DFT results

tetragonal Zn₄Cu₄Ca (space group I4/m, #87); PET-MAD-S 1.6 (machine-learned potential); formation energy from the elements -0.12 eV per atom
orthorhombic FeRuLa₂Si₄ (space group Amm2, #38); HSE06 (remark: doubtful: it includes the strain energy of another functional's geometry); formation energy from the elements -0.65 eV per atom
Zr2MoSi6 (space group C222); HSE06 (remark: doubtful: it includes the strain energy of another functional's geometry); formation energy from the elements -0.52 eV per atom
tetragonal NiSrSiN (space group P4/nmm, #129); r2SCAN; formation energy from the elements -0.91 eV per atom